Relaxed structures from a DFT study of Y on Ga's site at the threading edge (a-type) dislocation in GaN (P63mc)

They can include metastable forms and reference structures, such as a clean host or a free molecule. Learned potentials proposed many of the starting structures, and made any amorphous part.

The defect in the dipole's cell (Ga339N340Y, charge +2, net moment 2 μB), relaxed in r2SCAN:
680
Lattice="27.1054 0 -0.0001 1.511 27.6512 -0.0001 0 0 10.3674" pbc="T T T"
Ga 16.175 1.631 0
Ga 22.875 1.622 0.001
Ga 12.812 1.775 -0.001
Ga 26.257 1.761 0
Ga 2.562 1.939 -0.001
Ga 5.996 2.115 -0.001
Ga 4.134 4.717 0.009
Ga 7.856 4.735 0.01
Ga 24.169 9.847 -0.001
Ga 27.199 10.044 0.001
Ga 11.894 10.13 0
Ga 3.007 10.389 0
Ga 8.978 10.433 -0.001
Ga 19.519 12.536 0
Ga 22.582 12.558 0
Ga 4.45 13.283 0.001
Ga 7.52 13.304 0.001
Ga 15.072 15.651 -0.001
Ga 26.989 15.756 0
Ga 12.078 15.86 -0.001
Ga 2.898 15.977 0
Ga 9.049 16.021 0
Ga 5.972 16.063 0
Ga 16.709 18.389 0.006
Ga 25.353 18.452 0.007
Ga 13.689 18.598 0.001
Ga 1.283 18.679 0.002
Ga 10.62 18.748 0
Ga 4.383 18.798 0
Ga 7.509 18.819 -0.001
Ga 18.738 21.072 0.001
Ga 23.322 21.099 0.001
Ga 17.422 23.894 0.004
Ga 24.649 23.916 0.004
Ga 14.099 24.086 0.001
Ga 27.993 24.111 0.001
Ga 19.329 26.537 0.003
Ga 22.738 26.54 0.003
Ga 15.924 26.673 0.001
Ga 26.159 26.679 0.001
Ga 12.542 26.847 -0.001
Ga 2.455 26.851 0
N 5.208 7.797 1.935
N 6.785 7.809 1.935
N 17.977 9.812 1.943
N 21.079 9.775 1.942
N 24.175 9.856 1.942
N 14.904 9.954 1.945
N 11.874 10.144 1.944
N 27.216 10.054 1.942
N 3.038 10.378 1.925
N 8.942 10.421 1.925
N 5.989 10.655 1.911
N 19.526 12.553 1.935
N 22.576 12.575 1.934
N 16.505 12.703 1.939
N 25.582 12.775 1.938
N 13.509 12.913 1.942
N 1.437 13.067 1.936
N 10.534 13.137 1.936
N 4.438 13.297 1.93
N 7.528 13.318 1.931
N 21.038 15.274 1.919
N 18.053 15.426 1.932
N 24.017 15.472 1.931
N 15.086 15.681 1.943
N 26.972 15.78 1.94
N 12.09 15.879 1.941
N 2.885 15.991 1.938
N 9.06 16.033 1.938
N 5.971 16.071 1.938
N 19.594 18.09 1.91
N 22.465 18.111 1.91
N 16.701 18.431 1.945
N 25.357 18.49 1.944
N 13.688 18.618 1.943
N 1.283 18.694 1.942
N 4.383 18.802 1.943
N 7.511 18.822 1.943
N 10.624 18.757 1.943
N 15.493 21.298 1.946
N 26.58 21.342 1.946
N 19.522 1.53 1.962
N 16.186 1.591 1.966
N 22.865 1.578 1.966
N 12.812 1.75 1.964
N 26.258 1.73 1.963
N 2.565 1.914 1.966
N 9.418 1.929 1.966
N 5.996 2.091 1.975
N 17.881 4.278 1.958
N 21.167 4.264 1.958
N 24.479 4.338 1.96
N 14.582 4.374 1.96
N 0.737 4.498 1.964
N 11.238 4.538 1.965
N 4.173 4.709 1.978
N 7.815 4.729 1.978
N 19.525 7.007 1.951
N 22.738 7.029 1.951
N 16.32 7.073 1.952
N 25.964 7.145 1.952
N 13.114 7.214 1.954
N 2.104 7.362 1.95
N 9.882 7.414 1.951
N 18.635 21.137 1.953
N 23.422 21.16 1.953
N 12.314 21.448 1.95
N 2.682 21.484 1.95
N 9.114 21.539 1.95
N 5.901 21.553 1.95
N 17.498 23.876 1.979
N 24.574 23.892 1.978
N 14.122 24.065 1.962
N 27.972 24.085 1.962
N 4.206 24.227 1.958
N 10.802 24.214 1.959
N 7.508 24.272 1.958
N 19.347 26.459 1.978
N 22.719 26.46 1.978
N 15.931 26.639 1.964
N 26.152 26.64 1.964
N 2.451 26.819 1.962
N 12.547 26.819 1.963
N 5.835 26.972 1.965
N 9.178 26.972 1.965
N 21.032 23.626 2.095
Ga 17.848 0.679 2.592
Ga 21.196 0.678 2.592
Ga 14.467 0.83 2.592
Ga 24.592 0.828 2.593
Ga 0.892 1.003 2.594
Ga 11.082 1.006 2.593
Ga 4.31 1.171 2.592
Ga 7.68 1.172 2.592
Ga 16.216 3.441 2.591
Ga 19.521 3.381 2.59
Ga 22.834 3.426 2.591
Ga 12.881 3.589 2.593
Ga 26.187 3.566 2.593
Ga 2.481 3.745 2.601
Ga 9.503 3.764 2.6
Ga 5.996 3.96 2.607
Ga 17.908 6.121 2.59
Ga 21.136 6.106 2.59
Ga 14.685 6.217 2.59
Ga 24.376 6.176 2.59
Ga 0.527 6.329 2.593
Ga 11.453 6.375 2.593
Ga 3.798 6.512 2.606
Ga 8.197 6.535 2.606
Ga 19.52 8.844 2.592
Ga 16.401 8.913 2.592
Ga 22.651 8.865 2.592
Ga 25.759 8.979 2.595
Ga 13.324 9.057 2.594
Ga 1.699 9.188 2.601
Ga 10.295 9.248 2.6
Ga 4.607 9.574 2.608
Ga 7.385 9.591 2.607
Ga 17.978 11.64 2.592
Ga 21.058 11.599 2.592
Ga 24.134 11.683 2.593
Ga 14.945 11.796 2.592
Ga 27.152 11.896 2.592
Ga 11.947 11.998 2.592
Ga 3.007 12.206 2.595
Ga 8.976 12.25 2.594
Ga 5.989 12.422 2.598
Ga 19.509 14.359 2.592
Ga 22.579 14.381 2.592
Ga 16.497 14.532 2.59
Ga 25.584 14.602 2.59
Ga 13.523 14.761 2.59
Ga 1.44 14.899 2.591
Ga 10.531 14.971 2.59
Ga 4.448 15.105 2.594
Ga 7.509 15.127 2.593
Ga 21.037 17.042 2.59
Ga 18.048 17.23 2.591
Ga 24.023 17.274 2.591
Ga 15.124 17.524 2.592
Ga 26.944 17.614 2.594
Ga 12.113 17.717 2.589
Ga 2.865 17.815 2.592
Ga 5.955 17.894 2.591
Ga 9.053 17.859 2.59
Ga 19.825 19.844 2.575
Ga 22.233 19.865 2.574
Ga 16.96 20.256 2.592
Ga 25.105 20.309 2.592
Ga 1.128 20.518 2.587
Ga 13.849 20.45 2.586
Ga 4.313 20.63 2.587
Ga 10.688 20.588 2.587
Ga 7.505 20.652 2.587
Ga 19.154 22.934 2.635
Ga 22.913 22.954 2.634
Ga 15.74 23.124 2.589
Ga 26.341 23.162 2.589
Ga 2.576 23.314 2.588
Ga 12.421 23.281 2.588
Ga 5.869 23.386 2.588
Ga 9.141 23.373 2.588
Ga 21.032 25.544 2.62
Ga 17.589 25.724 2.587
Ga 24.484 25.737 2.587
Ga 14.196 25.901 2.59
Ga 27.897 25.918 2.591
Ga 4.174 26.065 2.59
Ga 7.507 26.113 2.589
Ga 10.833 26.055 2.589
N 17.912 6.127 4.543
N 21.13 6.114 4.543
N 14.706 6.219 4.542
N 24.354 6.184 4.542
N 0.456 6.326 4.542
N 11.528 6.367 4.542
N 3.571 6.494 4.528
N 8.43 6.514 4.528
N 19.517 8.841 4.536
N 16.402 8.905 4.536
N 22.646 8.862 4.535
N 13.339 9.041 4.535
N 25.746 8.969 4.534
N 1.668 9.167 4.535
N 10.329 9.222 4.535
N 4.543 9.539 4.51
N 7.452 9.556 4.51
N 17.969 11.629 4.531
N 21.058 11.592 4.531
N 24.143 11.672 4.53
N 14.938 11.78 4.533
N 27.161 11.88 4.532
N 11.94 11.975 4.535
N 3.007 12.192 4.524
N 8.978 12.234 4.525
N 5.99 12.375 4.515
N 19.501 14.347 4.523
N 22.59 14.368 4.523
N 16.494 14.524 4.529
N 25.592 14.595 4.528
N 13.515 14.742 4.534
N 1.448 14.887 4.529
N 10.522 14.956 4.531
N 4.455 15.084 4.526
N 7.501 15.105 4.527
N 21.039 17.013 4.503
N 18.085 17.243 4.518
N 23.99 17.288 4.517
N 15.145 17.511 4.536
N 26.926 17.606 4.534
N 12.118 17.705 4.536
N 2.859 17.805 4.534
N 9.049 17.847 4.534
N 5.951 17.885 4.534
N 20.24 19.859 4.52
N 21.821 19.871 4.52
N 17.122 20.244 4.541
N 24.947 20.299 4.541
N 13.898 20.446 4.545
N 28.186 20.518 4.544
N 4.298 20.633 4.542
N 10.7 20.587 4.542
N 7.503 20.654 4.541
N 2.567 23.33 4.55
N 5.866 23.4 4.548
N 9.142 23.386 4.548
N 17.843 0.703 4.558
N 21.201 0.705 4.558
N 14.465 0.856 4.555
N 24.593 0.859 4.555
N 0.894 1.035 4.557
N 11.08 1.033 4.557
N 4.316 1.208 4.562
N 7.674 1.207 4.562
N 19.52 3.397 4.552
N 22.833 3.447 4.551
N 16.215 3.458 4.552
N 12.885 3.607 4.553
N 26.183 3.589 4.552
N 2.476 3.77 4.563
N 9.508 3.784 4.563
N 5.996 4.029 4.579
N 19.187 22.94 4.607
N 22.881 22.961 4.606
N 15.761 23.125 4.554
N 26.321 23.168 4.554
N 12.428 23.291 4.55
N 21.033 25.583 4.606
N 17.592 25.747 4.554
N 24.481 25.764 4.554
N 14.199 25.922 4.555
N 27.893 25.944 4.555
N 4.175 26.094 4.555
N 7.506 26.136 4.554
N 10.829 26.079 4.555
Ga 4.883 7.719 5.098
Ga 7.116 7.736 5.099
Ga 16.184 1.619 5.182
Ga 19.521 1.556 5.184
Ga 22.866 1.609 5.182
Ga 12.815 1.772 5.183
Ga 26.254 1.758 5.183
Ga 2.56 1.935 5.184
Ga 9.424 1.946 5.184
Ga 5.996 2.116 5.182
Ga 17.882 4.293 5.18
Ga 21.163 4.281 5.18
Ga 14.591 4.388 5.179
Ga 24.469 4.356 5.179
Ga 0.713 4.508 5.178
Ga 11.262 4.544 5.178
Ga 4.125 4.727 5.188
Ga 7.865 4.745 5.188
Ga 19.523 7.011 5.18
Ga 22.721 7.034 5.179
Ga 16.334 7.074 5.179
Ga 25.912 7.146 5.179
Ga 13.167 7.211 5.178
Ga 1.947 7.352 5.185
Ga 10.044 7.402 5.184
Ga 17.974 9.803 5.182
Ga 21.075 9.768 5.183
Ga 24.166 9.848 5.184
Ga 14.912 9.942 5.182
Ga 27.194 10.045 5.184
Ga 11.898 10.131 5.183
Ga 3.009 10.38 5.182
Ga 8.975 10.422 5.182
Ga 5.991 10.586 5.172
Ga 19.519 12.536 5.185
Ga 22.581 12.559 5.186
Ga 16.496 12.688 5.182
Ga 25.59 12.762 5.183
Ga 13.502 12.894 5.181
Ga 1.444 13.058 5.182
Ga 10.53 13.127 5.182
Ga 4.452 13.274 5.183
Ga 7.518 13.295 5.183
Ga 21.039 15.244 5.19
Ga 18.05 15.412 5.186
Ga 24.022 15.458 5.186
Ga 15.076 15.658 5.183
Ga 26.984 15.763 5.184
Ga 12.08 15.862 5.183
Ga 2.897 15.976 5.184
Ga 9.049 16.018 5.183
Ga 5.971 16.061 5.183
Ga 19.642 18.075 5.2
Ga 22.422 18.095 5.2
Ga 16.723 18.407 5.189
Ga 25.338 18.471 5.19
Ga 13.696 18.602 5.185
Ga 1.277 18.683 5.186
Ga 10.623 18.748 5.183
Ga 4.381 18.798 5.183
Ga 7.508 18.818 5.183
Ga 18.81 21.119 5.189
Ga 23.251 21.143 5.19
Ga 15.555 21.288 5.184
Ga 26.521 21.337 5.185
Ga 12.33 21.448 5.181
Ga 2.665 21.491 5.181
Ga 9.116 21.543 5.181
Ga 5.896 21.559 5.181
Ga 21.032 23.71 5.249
Ga 17.488 23.912 5.181
Ga 24.585 23.933 5.181
Ga 14.123 24.083 5.181
Ga 27.97 24.108 5.181
Ga 4.207 24.246 5.181
Ga 10.8 24.23 5.181
Ga 7.507 24.286 5.181
Ga 19.332 26.504 5.186
Ga 22.735 26.506 5.186
Ga 15.929 26.67 5.185
Ga 26.154 26.675 5.185
Ga 2.452 26.847 5.183
Ga 12.546 26.843 5.183
Ga 5.838 26.994 5.182
Ga 9.174 26.992 5.182
N 16.183 1.596 7.147
N 22.868 1.583 7.147
N 26.26 1.733 7.147
N 12.81 1.752 7.147
N 17.88 4.279 7.142
N 21.167 4.265 7.142
N 24.48 4.34 7.143
N 14.581 4.376 7.143
N 0.737 4.498 7.147
N 11.237 4.538 7.147
N 19.525 7.009 7.135
N 22.737 7.03 7.135
N 16.32 7.074 7.136
N 25.963 7.146 7.137
N 13.114 7.214 7.138
N 2.105 7.36 7.144
N 9.881 7.412 7.144
N 5.215 7.799 7.149
N 17.977 9.814 7.127
N 21.079 9.777 7.126
N 24.174 9.857 7.127
N 14.904 9.954 7.129
N 11.874 10.144 7.129
N 27.216 10.053 7.127
N 3.038 10.378 7.112
N 8.942 10.421 7.112
N 5.989 10.657 7.089
N 19.527 12.558 7.119
N 22.575 12.58 7.119
N 16.504 12.703 7.123
N 25.583 12.774 7.122
N 13.508 12.912 7.126
N 1.438 13.066 7.12
N 10.534 13.136 7.121
N 4.438 13.298 7.113
N 7.528 13.319 7.113
N 21.038 15.292 7.108
N 18.049 15.428 7.117
N 24.022 15.472 7.117
N 15.082 15.677 7.126
N 26.976 15.777 7.123
N 12.088 15.878 7.124
N 2.887 15.991 7.121
N 9.06 16.033 7.122
N 5.971 16.071 7.121
N 19.575 18.114 7.104
N 22.486 18.133 7.104
N 16.686 18.425 7.124
N 25.372 18.484 7.123
N 13.681 18.616 7.127
N 1.29 18.692 7.125
N 4.386 18.802 7.126
N 7.511 18.823 7.126
N 10.622 18.757 7.126
N 18.563 21.115 7.102
N 23.491 21.139 7.104
N 15.476 21.296 7.134
N 26.596 21.339 7.134
N 12.307 21.448 7.133
N 2.688 21.485 7.133
N 9.112 21.539 7.133
N 5.902 21.553 7.133
N 17.449 23.901 7.135
N 24.622 23.917 7.134
N 14.11 24.069 7.14
N 27.983 24.089 7.14
N 4.21 24.229 7.141
N 10.798 24.216 7.141
N 7.508 24.273 7.141
N 15.926 26.645 7.149
N 26.157 26.646 7.149
N 2.454 26.821 7.146
N 12.545 26.822 7.146
N 5.835 26.973 7.148
N 9.177 26.973 7.149
N 19.522 1.53 7.15
N 2.566 1.916 7.151
N 9.417 1.931 7.151
N 5.996 2.092 7.159
N 4.173 4.712 7.159
N 7.815 4.731 7.16
N 6.779 7.811 7.15
N 19.328 26.474 7.151
N 22.739 26.475 7.151
N 21.033 23.644 7.269
Ga 19.909 19.938 7.695
Ga 22.148 19.957 7.694
Ga 17.84 0.689 7.778
Ga 21.204 0.688 7.778
Ga 14.464 0.836 7.775
Ga 24.595 0.833 7.776
Ga 0.895 1.005 7.777
Ga 11.08 1.008 7.776
Ga 4.31 1.172 7.775
Ga 7.68 1.173 7.775
Ga 16.213 3.444 7.774
Ga 19.521 3.383 7.775
Ga 22.836 3.429 7.774
Ga 12.879 3.591 7.775
Ga 26.189 3.568 7.775
Ga 2.485 3.751 7.78
Ga 9.499 3.769 7.779
Ga 5.996 3.963 7.781
Ga 17.908 6.122 7.774
Ga 21.136 6.107 7.774
Ga 14.684 6.218 7.773
Ga 24.377 6.178 7.773
Ga 0.531 6.33 7.77
Ga 11.449 6.375 7.77
Ga 3.826 6.529 7.771
Ga 8.17 6.55 7.772
Ga 19.52 8.845 7.775
Ga 16.401 8.914 7.776
Ga 22.651 8.866 7.776
Ga 25.759 8.98 7.777
Ga 13.324 9.056 7.777
Ga 1.701 9.186 7.779
Ga 10.293 9.246 7.779
Ga 4.612 9.559 7.761
Ga 7.38 9.576 7.761
Ga 17.979 11.643 7.776
Ga 21.058 11.602 7.775
Ga 24.133 11.686 7.776
Ga 14.945 11.795 7.775
Ga 27.153 11.895 7.775
Ga 11.946 11.996 7.774
Ga 3.009 12.204 7.773
Ga 8.975 12.248 7.773
Ga 5.99 12.42 7.772
Ga 19.511 14.369 7.775
Ga 22.577 14.391 7.775
Ga 16.497 14.532 7.774
Ga 25.585 14.603 7.774
Ga 13.521 14.759 7.773
Ga 1.443 14.897 7.774
Ga 10.529 14.97 7.773
Ga 4.449 15.105 7.776
Ga 7.509 15.127 7.775
Ga 21.037 17.082 7.762
Ga 18.052 17.241 7.773
Ga 24.02 17.285 7.773
Ga 15.118 17.519 7.774
Ga 26.95 17.609 7.775
Ga 12.109 17.715 7.773
Ga 2.869 17.814 7.775
Ga 5.956 17.894 7.774
Ga 9.052 17.858 7.773
Ga 16.949 20.242 7.771
Ga 25.115 20.295 7.772
Ga 13.839 20.448 7.768
Ga 1.137 20.516 7.769
Ga 4.316 20.63 7.77
Ga 10.684 20.588 7.77
Ga 7.505 20.652 7.771
Ga 19.013 22.891 7.758
Ga 23.05 22.915 7.757
Ga 15.712 23.123 7.77
Ga 26.367 23.162 7.77
Ga 2.583 23.315 7.77
Ga 12.413 23.281 7.769
Ga 5.871 23.387 7.771
Ga 9.139 23.374 7.77
Ga 21.033 25.617 7.757
Ga 17.578 25.732 7.78
Ga 24.495 25.746 7.78
Ga 14.191 25.904 7.774
Ga 27.901 25.92 7.775
Ga 4.175 26.067 7.773
Ga 7.507 26.114 7.773
Ga 10.831 26.056 7.773
N 17.826 0.732 9.744
N 21.218 0.733 9.744
N 14.46 0.861 9.739
N 24.598 0.864 9.739
N 0.898 1.04 9.74
N 11.076 1.038 9.74
N 4.317 1.211 9.745
N 7.673 1.21 9.745
N 19.52 3.404 9.735
N 16.209 3.468 9.735
N 22.839 3.457 9.735
N 12.881 3.61 9.736
N 26.187 3.593 9.736
N 2.483 3.779 9.745
N 9.501 3.793 9.745
N 17.91 6.13 9.727
N 21.132 6.117 9.727
N 14.7 6.222 9.726
N 24.36 6.188 9.726
N 0.468 6.325 9.723
N 11.514 6.365 9.723
N 3.631 6.503 9.716
N 8.367 6.524 9.717
N 19.517 8.842 9.719
N 16.4 8.905 9.719
N 22.649 8.863 9.719
N 13.333 9.041 9.719
N 25.752 8.97 9.718
N 1.68 9.166 9.717
N 10.317 9.222 9.718
N 4.565 9.557 9.687
N 7.432 9.576 9.687
N 17.968 11.629 9.714
N 21.059 11.592 9.714
N 24.145 11.671 9.714
N 14.936 11.779 9.717
N 27.165 11.878 9.716
N 11.936 11.973 9.718
N 3.014 12.191 9.706
N 8.973 12.235 9.707
N 5.991 12.392 9.694
N 19.501 14.346 9.706
N 22.59 14.368 9.706
N 16.493 14.522 9.713
N 25.593 14.593 9.713
N 13.511 14.737 9.718
N 1.453 14.881 9.713
N 10.519 14.954 9.714
N 4.456 15.088 9.709
N 7.502 15.11 9.71
N 21.04 17.015 9.68
N 18.083 17.242 9.705
N 23.993 17.287 9.705
N 15.133 17.5 9.719
N 26.938 17.594 9.717
N 12.112 17.701 9.72
N 2.864 17.803 9.717
N 9.048 17.848 9.718
N 5.952 17.886 9.717
N 20.235 19.876 9.748
N 21.825 19.89 9.748
N 17.075 20.211 9.733
N 24.994 20.265 9.732
N 13.88 20.44 9.728
N 28.203 20.512 9.727
N 4.303 20.632 9.726
N 10.694 20.586 9.726
N 7.503 20.654 9.725
N 18.924 22.85 9.694
N 23.143 22.876 9.694
N 15.704 23.126 9.738
N 26.376 23.169 9.737
N 2.582 23.33 9.733
N 12.412 23.292 9.733
N 5.87 23.401 9.731
N 9.138 23.386 9.732
N 17.585 25.744 9.749
N 21.034 25.741 9.717
N 24.489 25.762 9.749
N 14.191 25.926 9.739
N 27.901 25.948 9.739
N 4.178 26.096 9.738
N 7.506 26.137 9.737
N 10.827 26.081 9.739
N 5.996 4.033 9.76
Y 21.03 23.574 10.19
Ga 19.521 1.562 10.364
Ga 9.422 1.95 10.366
Ga 17.88 4.296 10.363
Ga 21.165 4.284 10.364
Ga 14.587 4.392 10.363
Ga 24.473 4.361 10.364
Ga 0.716 4.507 10.364
Ga 11.259 4.543 10.364
Ga 19.523 7.013 10.363
Ga 22.724 7.035 10.363
Ga 16.331 7.075 10.362
Ga 25.918 7.147 10.362
Ga 13.161 7.212 10.361
Ga 1.947 7.351 10.364
Ga 10.043 7.401 10.364
Ga 4.799 7.806 10.356
Ga 7.198 7.825 10.357
Ga 17.973 9.803 10.366
Ga 21.076 9.768 10.366
Ga 14.909 9.941 10.365
Ga 5.992 10.626 10.366
Ga 16.495 12.687 10.365
Ga 25.591 12.76 10.366
Ga 13.499 12.891 10.365
Ga 1.447 13.056 10.366
Ga 10.529 13.127 10.366
Ga 21.039 15.249 10.364
Ga 18.051 15.413 10.365
Ga 24.021 15.458 10.365
Ga 19.646 18.094 10.351
Ga 22.418 18.114 10.351
Ga 15.532 21.284 10.36
Ga 26.543 21.333 10.361
Ga 12.322 21.448 10.364
Ga 2.673 21.491 10.365
Ga 9.114 21.544 10.365
Ga 5.898 21.56 10.365
Ga 4.213 24.248 10.365
Ga 10.793 24.231 10.365
Ga 7.507 24.288 10.365
Ga 5.839 26.996 10.366
Ga 9.173 26.994 10.366
